DFT results

Compound  Space group  Functional  Remark  Fermi-surface average of vF [10⁵ m/s]
Sr2PtLi  R3m, rhombohedral  optB86b-vdW  doubtful  4.165